optB86b-vdW predicts that orthorhombic SnSi5 (Imm2) (at a pressure of 1.5 GPa) (remark: doubtful: the gap is so narrow that the bands may be inverted) has a mean electron mass of 0.27 electron masses.